Simulation summary

We ran r2SCAN+rVV10 on Tl3AgI5 [P-62c] and found that its m_e* is 0.29 m₀. When MgHfNiIr [F-43m, No. 216] is calculated with r2SCAN, the elastic modulus c11 is 196 GPa, the elastic modulus c12 is 153 GPa and the elastic modulus c44 is 84.4 GPa. When C8H14Cl4O5Sn2 [P-1, No. 2] is calculated with r2SCAN+rVV10, the H–C nearest-neighbor distance is 1.08 angstrom, the C–O nearest-neighbor distance is 1.24 angstrom, the C–Cl nearest-neighbor distance is 1.77 angstrom and the Sn–O nearest-neighbor distance is 2.05 angstrom. When Na3AgNp3S8 [R-3m, No. 166] is calculated with r2SCAN, the theoretical bandgap energy is 0.47 eV.